Calculated properties

Formula, Symmetry, Functional, ΔEf [eV per atom]
MgYPd5As2, P4/mmm, DFT (PBEsol), -0.74